Relaxed structures from a DFT study of these cases:
- trihydrido(trimethylamine)aluminium adsorbed on a full inhibitor layer of (dimethylamino)trimethylsilane (bound by SiMe3(NMe2) + H* → SiC3H9* + C2H7N; 0.7 per nm²) on methylated amorphous SiO2 (a model of SiOCH), with 2.8 Si-CH3 and 1.4 OH per nm²
- the reaction O-[C3H9Si]* + AlH3(NMe3) → O-AlH2(NMe3)* + [C3H9Si]H (AlH3(NMe3) = trihydrido(trimethylamine)aluminium) at a full inhibitor layer of (dimethylamino)trimethylsilane (bound by SiMe3(NMe2) + H* → SiC3H9* + C2H7N; 0.7 per nm²) on methylated amorphous SiO2 (a model of SiOCH), with 2.8 Si-CH3 and 1.4 OH per nm²
- the reaction O-H* + AlH3(NMe3) → O-AlH2(NMe3)* + H2 (AlH3(NMe3) = trihydrido(trimethylamine)aluminium) at a full inhibitor layer of (dimethylamino)trimethylsilane (bound by SiMe3(NMe2) + H* → SiC3H9* + C2H7N; 0.7 per nm²) on methylated amorphous SiO2 (a model of SiOCH), with 2.8 Si-CH3 and 1.4 OH per nm²
- the reaction AlH3(NMe3) → AlH3* + NMe3 (AlH3(NMe3) = trihydrido(trimethylamine)aluminium) at a full inhibitor layer of (dimethylamino)trimethylsilane (bound by SiMe3(NMe2) + H* → SiC3H9* + C2H7N; 0.7 per nm²) on methylated amorphous SiO2 (a model of SiOCH), with 2.8 Si-CH3 and 1.4 OH per nm²

They can include metastable forms and reference structures, such as a clean host or a free molecule. Learned potentials proposed many of the starting structures, and made any amorphous part.

A slab (AlC10H40NO56Si30), relaxed in r2SCAN+rVV10 with the first 34 atoms held:
138
Lattice="12.0481 0 0 -0.1842 12.0409 0 0 0 30" pbc="T T F"
H 6.495 8.504 6
H 1.397 2.37 6.221
H 5.891 4.253 6.189
H 11.44 11.547 6.235
O 0.269 11.591 6.618
O 0.771 2.226 6.933
O 8.161 3.645 7.092
H 10.633 4.226 7.212
Si 6.606 3.958 7.436
Si 6.571 8.685 7.449
Si 0.771 0.764 7.654
O 7.192 10.182 7.744
H 2.94 4.14 7.884
Si 9.444 3.98 8.027
O 5.941 2.668 8.148
O 7.549 7.546 8.092
O 5.076 8.57 8.086
O 2.237 0.405 8.21
O 6.488 5.182 8.481
O 9.145 0.083 8.704
O 11.695 0.874 8.784
O 9.067 5.368 8.81
O 3.884 10.753 8.875
O 9.703 2.679 8.951
Si 7.654 6.183 8.968
Si 7.948 10.878 9.001
Si 3.326 0.06 9.346
Si 10.2 1.178 9.301
Si 4.285 9.267 9.312
O 8.806 9.659 9.647
O 2.968 8.441 9.835
O 6.863 11.426 10.101
O 5.329 9.28 10.562
O 2.308 11.819 10.685
Si 3.018 4.299 9.331
O 3.02 5.895 9.467
O 4.473 1.163 9.663
Si 5.369 2.513 9.671
O 4.384 3.743 9.991
O 1.801 3.611 10.154
O 7.303 6.469 10.513
Si 2.853 7.023 10.579
O 6.539 2.625 10.809
O 10.326 1.086 10.904
Si 9.199 9.482 11.213
O 1.413 6.79 11.291
O 11.73 3.254 11.55
O 10.675 10.04 11.473
O 4.138 7.033 11.584
Si 1.301 3.319 11.669
O 9.023 7.968 11.719
Si 7.091 11.468 11.715
Si 10.47 2.326 11.937
O 9.045 3.151 11.876
Si 7.679 7.089 11.949
Si 4.975 8.399 11.917
Si 7.581 2.411 12.039
Si 2.003 0.303 12.127
O 7.936 0.845 12.062
O 8.167 10.345 12.098
O 1.98 1.935 12.208
O 0.308 11.856 12.33
O 6.413 7.963 12.519
O 1.681 4.575 12.653
O 5.86 11.273 12.747
Si 1.157 6.122 12.754
Si 11.427 10.626 12.774
O 3.985 9.247 12.871
O 8.006 5.951 13.02
O 11.694 6.139 13.349
O 0.292 9.381 13.258
O 2.73 11.616 13.255
O 10.766 1.815 13.429
O 7.073 2.757 13.538
H 9.215 3.885 13.745
O 1.924 7.177 13.746
Si 3.356 10.284 13.946
O 10.395 11.242 13.876
Si 1.126 8.495 14.322
Si 5.961 11.259 14.412
Si 10.321 0.697 14.518
O 9.175 4.282 14.626
Si 8.493 5.769 14.567
H 7.053 9.119 14.687
O 8.769 1.01 14.836
H 8.266 10.389 14.753
O 6.221 0.734 14.939
Si 7.377 1.873 14.917
Si 11.285 6.508 14.922
O 9.695 6.821 14.939
O 2.268 9.498 14.874
O 4.522 10.724 14.951
H 1.294 2.739 15.137
C 7.256 10.126 15.055
H 2.313 1.302 15.206
H 6.203 5.514 15.418
O 0.037 7.892 15.357
C 7.093 6.075 15.705
H 6.849 7.139 15.652
C 1.737 2.005 15.814
H 11.348 4.232 15.81
O 11.178 0.826 15.851
H 0.857 5.048 16.043
C 11.819 5.178 16.071
H 7.206 10.113 16.147
H 4.375 7.691 16.257
H 2.445 2.539 16.454
C 7.221 2.797 16.49
H 6.328 3.425 16.495
H 1.241 10.908 16.612
H 8.088 3.412 16.714
H 7.322 5.842 16.746
H 2.128 7.02 16.741
Si 0.437 1.129 16.818
H 3.948 5.014 16.751
H 11.546 5.43 17.099
C 4.461 8.149 17.243
H 4.162 9.199 17.175
H 7.104 2.057 17.285
C 0.894 11.533 17.437
H 5.493 8.075 17.584
H 1.872 8.543 17.628
C 2.191 7.5 17.715
H 11.392 3.063 17.92
H 0.12 10.986 17.98
H 1.739 11.687 18.114
N 3.587 7.422 18.189
C 11.883 2.147 18.253
Al 4.124 5.468 18.284
H 1.544 6.97 18.413
H 5.632 5.577 18.821
H 11.166 1.582 18.853
H 0.666 2.435 18.902
H 3.027 4.899 19.307
C 3.692 8.035 19.529
H 3.369 9.08 19.491
H 4.726 7.982 19.866
H 3.062 7.481 20.223

A slab (AlC10H40NO56Si30), relaxed in r2SCAN+rVV10 with the first 34 atoms held:
138
Lattice="12.0481 0 0 -0.1842 12.0409 0 0 0 30" pbc="T T F"
H 6.495 8.504 6
H 1.397 2.37 6.221
H 5.891 4.253 6.189
H 11.44 11.547 6.235
O 0.269 11.591 6.618
O 0.771 2.226 6.933
O 8.161 3.645 7.092
H 10.633 4.226 7.212
Si 6.606 3.958 7.436
Si 6.571 8.685 7.449
Si 0.771 0.764 7.654
O 7.192 10.182 7.744
H 2.94 4.14 7.884
Si 9.444 3.98 8.027
O 5.941 2.668 8.148
O 7.549 7.546 8.092
O 5.076 8.57 8.086
O 2.237 0.405 8.21
O 6.488 5.182 8.481
O 9.145 0.083 8.704
O 11.695 0.874 8.784
O 9.067 5.368 8.81
O 3.884 10.753 8.875
O 9.703 2.679 8.951
Si 7.654 6.183 8.968
Si 7.948 10.878 9.001
Si 3.326 0.06 9.346
Si 10.2 1.178 9.301
Si 4.285 9.267 9.312
O 8.806 9.659 9.647
O 2.968 8.441 9.835
O 6.863 11.426 10.101
O 5.329 9.28 10.562
O 2.308 11.819 10.685
Si 3.015 4.298 9.331
O 3.013 5.894 9.465
O 4.474 1.163 9.663
Si 5.368 2.515 9.671
O 4.382 3.744 9.99
O 1.799 3.605 10.153
O 7.305 6.469 10.514
Si 2.851 7.022 10.578
O 6.537 2.633 10.811
O 10.326 1.084 10.904
Si 9.204 9.484 11.212
O 1.41 6.788 11.288
O 10.681 10.039 11.472
O 11.729 3.254 11.552
O 4.139 7.03 11.579
Si 1.3 3.317 11.67
O 9.024 7.97 11.718
Si 7.091 11.465 11.716
Si 10.471 2.321 11.939
O 9.045 3.147 11.88
Si 7.679 7.093 11.95
Si 4.973 8.398 11.915
Si 7.577 2.412 12.042
Si 2.009 0.3 12.131
O 7.927 0.846 12.056
O 8.175 10.35 12.097
O 1.976 1.932 12.211
O 0.322 11.835 12.341
O 6.411 7.963 12.518
O 1.69 4.575 12.648
Si 1.162 6.121 12.753
Si 11.432 10.61 12.781
O 5.866 11.259 12.752
O 3.978 9.243 12.867
O 8.008 5.959 13.024
O 0.273 9.352 13.268
O 2.752 11.625 13.253
O 10.772 1.802 13.425
O 11.707 6.13 13.366
O 7.07 2.756 13.544
H 9.233 3.883 13.71
O 1.938 7.178 13.735
Si 3.36 10.285 13.945
O 10.404 11.231 13.883
Si 1.132 8.484 14.33
Si 5.966 11.246 14.419
Si 10.319 0.688 14.515
O 9.215 4.278 14.592
Si 8.525 5.759 14.558
H 8.268 10.353 14.72
O 8.758 0.982 14.8
H 7.033 9.102 14.752
O 6.211 0.728 14.935
Si 7.378 1.855 14.913
Si 11.302 6.492 14.943
O 9.711 6.821 14.942
O 2.258 9.511 14.866
O 4.53 10.699 14.956
C 7.265 10.121 15.067
H 2.264 1.16 15.317
H 1.423 2.711 15.415
H 6.29 5.347 15.41
O 0.071 7.865 15.382
C 7.118 5.99 15.711
H 6.779 7.027 15.664
H 11.367 4.203 15.805
O 11.15 0.845 15.856
H 3.932 7.824 15.937
C 1.77 1.855 16.001
H 0.841 5.052 16.141
C 11.802 5.158 16.097
H 7.256 10.155 16.16
H 2.725 6.554 16.254
H 4.451 6.176 16.385
C 7.281 2.748 16.509
C 3.698 6.944 16.544
H 6.354 3.312 16.619
H 2.525 2.221 16.701
H 8.127 3.406 16.681
H 7.373 5.761 16.746
H 1.01 10.762 16.69
Si 0.363 1.042 16.911
H 11.475 5.394 17.113
H 7.28 1.98 17.287
C 0.671 11.393 17.514
H 2.691 9.152 17.635
H 5.106 8.842 17.753
H 1.616 7.768 17.947
H 11.464 3.061 17.992
N 3.669 7.301 17.977
H -0.165 10.889 18.005
H 5.76 7.234 18.174
C 2.556 8.242 18.227
H 1.49 11.465 18.235
C 11.794 2.075 18.324
C 4.947 7.938 18.351
H 2.037 5.052 18.498
H 4.737 4.782 18.563
H 10.954 1.587 18.824
H 0.534 2.23 19.064
Al 3.44 5.595 19.056
H 2.531 8.491 19.287
H 4.921 8.195 19.409
H 3.464 6.172 20.549

A slab (AlC10H40NO56Si30), relaxed in r2SCAN+rVV10 with the first 34 atoms held:
138
Lattice="12.0481 0 0 -0.1842 12.0409 0 0 0 30" pbc="T T F"
H 6.495 8.504 6
H 1.397 2.37 6.221
H 5.891 4.253 6.189
H 11.44 11.547 6.235
O 0.269 11.591 6.618
O 0.771 2.226 6.933
O 8.161 3.645 7.092
H 10.633 4.226 7.212
Si 6.606 3.958 7.436
Si 6.571 8.685 7.449
Si 0.771 0.764 7.654
O 7.192 10.182 7.744
H 2.94 4.14 7.884
Si 9.444 3.98 8.027
O 5.941 2.668 8.148
O 7.549 7.546 8.092
O 5.076 8.57 8.086
O 2.237 0.405 8.21
O 6.488 5.182 8.481
O 9.145 0.083 8.704
O 11.695 0.874 8.784
O 9.067 5.368 8.81
O 3.884 10.753 8.875
O 9.703 2.679 8.951
Si 7.654 6.183 8.968
Si 7.948 10.878 9.001
Si 3.326 0.06 9.346
Si 10.2 1.178 9.301
Si 4.285 9.267 9.312
O 8.806 9.659 9.647
O 2.968 8.441 9.835
O 6.863 11.426 10.101
O 5.329 9.28 10.562
O 2.308 11.819 10.685
Si 3.016 4.299 9.332
O 3.011 5.895 9.469
O 4.474 1.164 9.663
Si 5.369 2.514 9.671
O 4.384 3.745 9.99
O 1.8 3.605 10.154
O 7.302 6.471 10.512
Si 2.852 7.024 10.582
O 6.54 2.628 10.81
O 10.327 1.085 10.905
Si 9.201 9.483 11.212
O 1.414 6.795 11.3
O 10.677 10.04 11.468
O 11.732 3.251 11.554
O 4.14 7.032 11.583
Si 1.303 3.318 11.672
O 9.026 7.967 11.718
Si 7.091 11.466 11.716
Si 10.473 2.322 11.94
O 9.048 3.148 11.879
Si 7.68 7.089 11.949
Si 4.976 8.398 11.917
Si 7.581 2.411 12.04
Si 2.006 0.302 12.128
O 7.933 0.844 12.06
O 8.17 10.346 12.097
O 1.983 1.934 12.211
O 0.312 11.852 12.332
O 6.414 7.963 12.52
O 1.687 4.576 12.652
O 5.861 11.269 12.749
Si 1.162 6.122 12.761
Si 11.431 10.62 12.772
O 3.982 9.243 12.872
O 8.008 5.947 13.014
O 0.295 9.373 13.251
O 2.737 11.615 13.254
O 10.768 1.807 13.43
O 11.699 6.132 13.358
O 7.074 2.756 13.54
H 9.229 3.881 13.734
O 1.929 7.178 13.75
Si 3.357 10.282 13.948
O 10.399 11.232 13.876
Si 1.126 8.493 14.324
Si 5.962 11.256 14.416
Si 10.32 0.687 14.517
O 9.193 4.279 14.614
Si 8.499 5.76 14.56
H 7.031 9.112 14.73
H 8.266 10.365 14.722
O 8.766 0.994 14.825
O 6.216 0.734 14.94
Si 7.38 1.867 14.915
Si 11.286 6.506 14.928
O 9.694 6.819 14.937
O 2.264 9.501 14.876
O 4.524 10.717 14.953
C 7.261 10.128 15.06
H 2.228 1.245 15.166
H 1.379 2.788 15.294
H 6.208 5.471 15.398
O 0.034 7.896 15.358
H 6.826 7.106 15.632
C 7.087 6.047 15.692
H 11.393 4.226 15.802
O 11.17 0.819 15.853
C 1.757 1.939 15.867
H 0.862 5.099 16.107
C 11.82 5.187 16.089
H 4.061 7.634 16.217
H 7.242 10.149 16.153
H 2.543 2.319 16.525
C 7.251 2.783 16.496
H 6.35 3.397 16.539
H 8.116 3.409 16.698
H 3.473 5.058 16.691
H 7.313 5.819 16.734
H 1.229 10.876 16.67
Si 0.416 1.1 16.846
H 11.494 5.419 17.106
H 1.816 7.221 17.056
C 4.335 8.065 17.181
H 4.141 9.141 17.159
H 7.172 2.034 17.288
H 5.392 7.879 17.368
C 0.828 11.491 17.479
H 11.34 3.033 17.908
C 2.102 7.667 18.007
H 1.902 8.742 17.974
H 0.017 10.937 17.959
Al 3.863 5.412 18.213
N 3.539 7.414 18.245
H 1.624 11.632 18.216
C 11.851 2.137 18.263
H 5.427 5.336 18.574
H 1.522 7.203 18.805
H 11.147 1.571 18.878
H 0.628 2.46 18.902
H 2.837 4.912 19.343
C 3.93 7.963 19.559
H 3.744 9.042 19.59
H 4.989 7.768 19.725
H 3.351 7.47 20.339

A slab (C7H28O56Si30), relaxed in r2SCAN+rVV10 with the first 34 atoms held:
121
Lattice="12.0481 0 0 -0.1842 12.0409 0 0 0 27.5" pbc="T T F"
H 6.495 8.504 6
H 1.397 2.37 6.221
H 5.891 4.253 6.189
H 11.44 11.547 6.235
O 0.269 11.591 6.618
O 0.771 2.226 6.933
O 8.161 3.645 7.092
H 10.633 4.226 7.212
Si 6.606 3.958 7.436
Si 6.571 8.685 7.449
Si 0.771 0.764 7.654
O 7.192 10.182 7.743
H 2.94 4.14 7.884
Si 9.444 3.98 8.027
O 5.941 2.668 8.148
O 7.549 7.546 8.092
O 5.076 8.57 8.086
O 2.237 0.405 8.21
O 6.488 5.182 8.481
O 9.145 0.083 8.704
O 11.695 0.874 8.784
O 9.067 5.368 8.81
O 3.884 10.753 8.875
O 9.703 2.679 8.951
Si 7.654 6.183 8.968
Si 7.948 10.878 9
Si 3.326 0.06 9.347
Si 10.2 1.178 9.301
Si 4.285 9.267 9.312
O 8.806 9.659 9.647
O 2.968 8.441 9.835
O 6.863 11.426 10.101
O 5.329 9.28 10.562
O 2.308 11.819 10.685
Si 3.016 4.299 9.331
O 3.015 5.894 9.468
O 4.474 1.164 9.664
Si 5.368 2.515 9.671
O 4.383 3.744 9.991
O 1.802 3.607 10.155
O 7.303 6.467 10.514
Si 2.85 7.024 10.581
O 6.539 2.631 10.81
O 10.325 1.086 10.904
Si 9.203 9.482 11.212
O 1.41 6.789 11.293
O 11.729 3.255 11.549
O 10.683 10.029 11.469
O 4.135 7.033 11.584
Si 1.299 3.317 11.67
O 9.02 7.968 11.72
Si 7.093 11.467 11.715
Si 10.472 2.323 11.939
O 9.047 3.15 11.884
Si 7.674 7.094 11.949
Si 4.97 8.402 11.917
Si 7.58 2.412 12.039
Si 2.006 0.298 12.13
O 7.933 0.847 12.057
O 8.177 10.351 12.097
O 1.974 1.932 12.213
O 0.315 11.841 12.332
O 6.409 7.967 12.517
O 1.679 4.573 12.655
O 5.865 11.269 12.747
Si 1.154 6.122 12.757
Si 11.437 10.607 12.774
O 3.978 9.251 12.866
O 7.995 5.96 13.027
O 0.292 9.36 13.261
O 2.737 11.62 13.259
O 10.777 1.805 13.426
O 11.693 6.135 13.358
O 7.073 2.755 13.542
H 9.214 3.894 13.735
O 1.928 7.169 13.748
O 10.404 11.227 13.874
Si 3.357 10.283 13.952
Si 1.134 8.486 14.336
Si 5.964 11.249 14.414
Si 10.325 0.681 14.507
O 9.182 4.289 14.617
Si 8.497 5.774 14.567
H 7.065 9.116 14.679
O 8.77 0.989 14.809
H 8.274 10.39 14.751
O 6.221 0.729 14.939
Si 7.385 1.855 14.906
Si 11.285 6.51 14.93
O 9.693 6.827 14.944
O 2.266 9.501 14.875
O 4.526 10.719 14.95
C 7.265 10.122 15.052
H 1.328 2.705 15.217
H 2.3 1.233 15.252
H 6.234 5.433 15.43
O 0.046 7.883 15.369
C 7.093 6.04 15.721
H 6.791 7.089 15.683
H 11.363 4.224 15.812
O 11.162 0.82 15.852
C 1.743 1.937 15.875
H 0.848 5.08 16.076
C 11.808 5.18 16.084
H 7.212 10.101 16.143
H 2.464 2.423 16.538
C 7.277 2.757 16.499
H 6.363 3.348 16.567
H 8.134 3.398 16.681
H 1.155 10.828 16.661
Si 0.407 1.075 16.848
H 7.354 5.807 16.753
H 11.511 5.429 17.105
H 7.235 1.997 17.283
C 0.811 11.47 17.474
H 11.397 3.044 17.929
H 0.017 10.943 18.008
H 1.651 11.597 18.163
C 11.842 2.109 18.27
H 11.085 1.564 18.838
H 0.609 2.356 18.954

A slab (C7H28O56Si30), relaxed in r2SCAN+rVV10 with the first 34 atoms held:
121
Lattice="12.0481 0 0 -0.1842 12.0409 0 0 0 27.5" pbc="T T F"
H 6.495 8.504 6
H 1.397 2.37 6.221
H 5.891 4.253 6.189
H 11.44 11.547 6.235
O 0.269 11.591 6.618
O 0.771 2.226 6.933
O 8.161 3.645 7.092
H 10.633 4.226 7.212
Si 6.606 3.958 7.436
Si 6.571 8.685 7.449
Si 0.771 0.764 7.654
O 7.192 10.182 7.743
H 2.94 4.14 7.884
Si 9.444 3.98 8.027
O 5.941 2.668 8.148
O 7.549 7.546 8.092
O 5.076 8.57 8.086
O 2.237 0.405 8.21
O 6.488 5.182 8.481
O 9.145 0.083 8.704
O 11.695 0.874 8.784
O 9.067 5.368 8.81
O 3.884 10.753 8.875
O 9.703 2.679 8.951
Si 7.654 6.183 8.968
Si 7.948 10.878 9
Si 3.326 0.06 9.347
Si 10.2 1.178 9.301
Si 4.285 9.267 9.312
O 8.806 9.659 9.647
O 2.968 8.441 9.835
O 6.863 11.426 10.101
O 5.329 9.28 10.562
O 2.308 11.819 10.685
Si 3.015 4.298 9.326
O 3.024 5.894 9.454
O 4.468 1.163 9.657
Si 5.361 2.513 9.665
O 4.378 3.743 9.989
O 1.798 3.608 10.146
O 7.308 6.458 10.517
Si 2.857 7.02 10.566
O 6.519 2.613 10.803
O 10.331 1.104 10.905
Si 9.188 9.482 11.218
O 1.406 6.789 11.259
O 11.712 3.294 11.524
O 10.662 10.035 11.503
O 4.134 7.028 11.579
Si 1.281 3.321 11.656
O 9.012 7.968 11.732
Si 7.089 11.482 11.714
O 9.007 3.175 11.774
Si 10.431 2.385 11.904
Si 4.975 8.393 11.916
Si 7.575 2.434 12.022
Si 7.682 7.067 11.957
Si 1.995 0.295 12.129
O 7.925 0.859 12.083
O 8.159 10.352 12.099
O 1.943 1.931 12.207
O 0.309 11.828 12.344
O 6.409 7.935 12.523
O 1.677 4.579 12.639
Si 1.154 6.128 12.72
O 5.849 11.272 12.731
Si 11.399 10.631 12.808
O 3.986 9.24 12.873
O 8.033 5.923 13.024
O 11.687 6.144 13.312
O 2.728 11.611 13.255
O 10.735 1.875 13.396
O 0.207 9.374 13.358
O 7.04 2.791 13.511
O 1.913 7.186 13.712
Si 3.354 10.278 13.95
O 10.366 11.297 13.888
Si 1.119 8.478 14.351
Si 5.953 11.267 14.395
Si 10.301 0.77 14.484
Si 8.481 5.735 14.573
H 7.114 9.157 14.642
O 9.07 4.207 14.691
H 8.276 10.468 14.767
O 6.217 0.749 14.902
O 8.763 1.085 14.869
Si 7.347 1.914 14.881
Si 11.314 6.451 14.895
O 2.262 9.491 14.874
O 4.524 10.724 14.945
O 9.72 6.734 14.971
C 7.27 10.161 15.04
H 9.785 4.056 15.313
H 11.77 4.063 15.437
H 6.188 5.477 15.37
O 0.075 7.797 15.396
H 6.74 7.143 15.52
C 7.038 6.101 15.652
O 11.227 0.98 15.777
C 11.863 5.026 15.947
H 7.192 10.116 16.13
H 0.874 5.145 16.187
H 6.133 3.345 16.445
C 7.078 2.8 16.473
H 7.251 5.943 16.71
H 10.993 10.093 16.703
H 7.865 3.488 16.763
H 0.651 10.536 16.767
H 11.325 4.983 16.898
H 6.983 2.032 17.245
Si 11.458 0.434 17.322
C 11.733 10.676 17.257
H 1.694 1.352 17.443
H 9.051 0.121 17.801
C 0.785 1.46 18.038
H 0.522 2.52 18.058
C 9.867 0.682 18.263
H 9.577 1.735 18.278
H 11.808 10.246 18.259
H 1.018 1.154 19.061
H 9.959 0.346 19.299

A slab (AlC10H40NO56Si30), relaxed in r2SCAN+rVV10 with the first 34 atoms held:
138
Lattice="12.0481 0 0 -0.1842 12.0409 0 0 0 30" pbc="T T F"
H 6.495 8.504 6
H 1.397 2.37 6.221
H 5.891 4.253 6.189
H 11.44 11.547 6.235
O 0.269 11.591 6.618
O 0.771 2.226 6.933
O 8.161 3.645 7.092
H 10.633 4.226 7.212
Si 6.606 3.958 7.436
Si 6.571 8.685 7.449
Si 0.771 0.764 7.654
O 7.192 10.182 7.744
H 2.94 4.14 7.884
Si 9.444 3.98 8.027
O 5.941 2.668 8.148
O 7.549 7.546 8.092
O 5.076 8.57 8.086
O 2.237 0.405 8.21
O 6.488 5.182 8.481
O 9.145 0.083 8.704
O 11.695 0.874 8.784
O 9.067 5.368 8.81
O 3.884 10.753 8.875
O 9.703 2.679 8.951
Si 7.654 6.183 8.968
Si 7.948 10.878 9.001
Si 3.326 0.06 9.346
Si 10.2 1.178 9.301
Si 4.285 9.267 9.312
O 8.806 9.659 9.647
O 2.968 8.441 9.835
O 6.863 11.426 10.101
O 5.329 9.28 10.562
O 2.308 11.819 10.685
Si 3.011 4.313 9.327
O 3.019 5.908 9.456
O 4.467 1.168 9.661
Si 5.353 2.522 9.659
O 4.373 3.752 9.982
O 1.8 3.639 10.166
O 7.371 6.374 10.559
Si 2.844 7.026 10.577
O 6.522 2.655 10.781
O 10.316 1.067 10.901
Si 9.213 9.466 11.21
O 1.392 6.805 11.266
O 11.708 3.265 11.485
O 10.703 9.994 11.474
O 4.12 7.035 11.591
O 9.039 3.168 11.726
Si 1.267 3.338 11.665
O 9.018 7.955 11.728
Si 7.113 11.474 11.717
Si 10.445 2.353 11.885
Si 4.967 8.401 11.906
Si 7.589 2.471 11.981
Si 7.693 7.048 11.994
Si 2.002 0.312 12.127
O 7.872 0.887 12.071
O 8.228 10.386 12.091
O 1.951 1.951 12.209
O 0.311 11.849 12.323
O 6.423 7.974 12.435
O 1.57 4.605 12.669
Si 1.088 6.172 12.732
Si 11.429 10.623 12.771
O 5.92 11.195 12.775
O 3.993 9.254 12.873
O 7.951 6.065 13.263
O 11.606 6.3 13.279
O 0.29 9.403 13.312
O 2.738 11.63 13.256
O 10.765 1.836 13.371
O 7.131 2.912 13.475
O 1.901 7.183 13.73
H 9.413 4.297 13.846
Si 3.377 10.299 13.949
O 10.378 11.26 13.852
Si 1.15 8.506 14.35
Si 10.281 0.728 14.436
H 9.812 3.997 14.394
Si 5.966 11.35 14.43
H 6.351 8.377 14.615
O 8.731 1.077 14.732
H 8.042 9.974 14.738
O 6.116 0.889 14.753
Si 7.341 1.95 14.793
Si 8.121 6.566 14.849
Si 11.138 6.675 14.83
O 9.624 7.252 14.835
O 2.301 9.504 14.884
O 4.55 10.749 14.947
H 5.78 6.776 15.026
C 6.569 7.513 15.223
H 11.95 4.404 15.296
O 0.066 7.892 15.389
C 7.34 10.53 15.36
O 11.137 0.922 15.778
C 11.474 5.186 15.892
H 7.905 11.289 15.894
O 8.173 5.528 16.092
H 6.913 9.855 16.097
H 10.555 4.77 16.301
H 6.502 7.799 16.273
C 7.256 2.771 16.417
H 6.411 3.452 16.501
H 8.163 3.327 16.621
H 0.109 5.44 16.704
H 1.023 10.85 16.727
H 11.488 10.075 16.79
H 7.131 1.976 17.158
Si 11.487 0.441 17.312
C 0.077 10.82 17.273
H 1.496 1.795 17.435
Al 7.609 5.943 17.704
C 0.574 1.737 18.019
H 0.115 2.728 18.004
H 9.118 11.514 17.972
H 9.274 1.229 18.111
H 9.906 3.777 18.065
H 10.651 6.136 18.108
H 7.721 7.493 18.091
H 6.32 5.153 18.205
C 9.89 0.343 18.277
H 0.293 10.461 18.284
H 8.508 3.302 19.049
C 9.391 3.938 19.011
H 0.85 1.506 19.051
N 8.974 5.349 19.116
C 10.159 6.235 19.072
H 9.832 7.265 19.198
H 10.075 0.254 19.351
H 10.067 3.676 19.832
H 10.86 5.963 19.868
C 8.283 5.55 20.409
H 7.432 4.875 20.47
H 7.928 6.579 20.465
H 8.975 5.354 21.234

A slab (AlC10H38NO56Si30), relaxed in r2SCAN+rVV10 with the first 34 atoms held:
136
Lattice="12.0481 0 0 -0.1842 12.0409 0 0 0 30" pbc="T T F"
H 6.495 8.504 6
H 1.397 2.37 6.221
H 5.891 4.253 6.189
H 11.44 11.547 6.235
O 0.269 11.591 6.618
O 0.771 2.226 6.933
O 8.161 3.645 7.092
H 10.633 4.226 7.212
Si 6.606 3.958 7.436
Si 6.571 8.685 7.449
Si 0.771 0.764 7.654
O 7.192 10.182 7.744
H 2.94 4.14 7.884
Si 9.444 3.98 8.027
O 5.941 2.668 8.148
O 7.549 7.546 8.092
O 5.076 8.57 8.086
O 2.237 0.405 8.21
O 6.488 5.182 8.481
O 9.145 0.083 8.704
O 11.695 0.874 8.784
O 9.067 5.368 8.81
O 3.884 10.753 8.875
O 9.703 2.679 8.951
Si 7.654 6.183 8.968
Si 7.948 10.878 9.001
Si 3.326 0.06 9.346
Si 10.2 1.178 9.301
Si 4.285 9.267 9.312
O 8.806 9.659 9.647
O 2.968 8.441 9.835
O 6.863 11.426 10.101
O 5.329 9.28 10.562
O 2.308 11.819 10.685
Si 3.015 4.309 9.325
O 3.035 5.905 9.441
O 4.47 1.165 9.66
Si 5.357 2.519 9.663
O 4.375 3.748 9.985
O 1.8 3.633 10.158
O 7.343 6.396 10.545
Si 2.853 7.02 10.564
O 6.52 2.649 10.795
O 10.307 1.079 10.906
O 1.396 6.791 11.236
Si 9.2 9.464 11.214
O 11.71 3.261 11.487
O 10.688 9.996 11.482
O 4.128 7.027 11.579
O 9.028 3.182 11.743
Si 1.271 3.331 11.659
O 8.997 7.954 11.732
Si 7.104 11.477 11.713
Si 10.435 2.368 11.891
Si 4.964 8.397 11.907
Si 7.585 2.473 12.001
Si 7.674 7.042 11.987
Si 1.99 0.306 12.125
O 7.864 0.885 12.097
O 8.214 10.386 12.091
O 1.952 1.945 12.206
O 0.293 11.857 12.313
O 6.412 7.968 12.471
O 1.591 4.599 12.654
Si 1.09 6.16 12.702
O 5.885 11.185 12.735
Si 11.407 10.637 12.777
O 3.968 9.243 12.859
O 7.933 5.987 13.19
O 11.603 6.271 13.223
O 0.261 9.42 13.333
O 2.711 11.614 13.261
O 10.721 1.883 13.395
O 7.13 2.906 13.502
O 1.888 7.184 13.697
O 10.352 11.294 13.843
Si 3.351 10.277 13.944
Si 1.124 8.489 14.339
Si 5.949 11.305 14.39
Si 10.269 0.753 14.453
H 7.923 9.788 14.613
O 6.117 0.84 14.727
H 6.361 8.135 14.74
O 8.725 1.098 14.804
Si 7.311 1.93 14.81
Si 8.166 6.377 14.787
Si 11.125 6.628 14.776
O 9.605 7.181 14.76
O 2.284 9.476 14.881
O 4.535 10.723 14.93
C 7.325 10.43 15.257
H 5.857 6.569 15.351
C 6.668 7.305 15.361
O 0.043 7.841 15.357
H 10.822 4.286 15.511
H 0.44 4.855 15.732
H 7.995 11.151 15.716
O 11.152 0.92 15.783
C 11.435 5.137 15.808
O 8.329 5.201 15.889
H 6.893 9.823 16.05
H 6.764 7.659 16.39
C 7.108 2.702 16.458
H 6.382 3.512 16.481
H 11.357 9.991 16.681
H 0.931 10.691 16.658
H 8.065 3.074 16.809
H 11.223 5.38 16.848
H 6.76 1.9 17.115
C -0.021 10.688 17.191
Si 11.474 0.344 17.292
H 1.599 1.466 17.528
Al 8.086 5.689 17.573
H 8.995 6.97 17.876
H 9.202 1.096 17.99
C 0.639 1.542 18.046
H 0.308 2.578 17.954
H 10.037 3.229 17.977
H 9.139 11.383 17.989
H 6.58 5.659 18.096
C 9.859 0.261 18.239
H 0.165 10.284 18.19
H 10.877 4.617 18.689
H 7.758 2.706 18.892
C 10.118 3.857 18.863
H 0.816 1.33 19.103
N 8.826 4.514 19.139
H 10.019 0.264 19.32
C 7.858 3.501 19.621
H 10.421 3.239 19.714
H 6.89 3.976 19.764
H 9.749 6.238 19.936
C 9.012 5.497 20.233
H 8.063 6 20.423
H 8.215 3.079 20.566
H 9.337 4.976 21.138
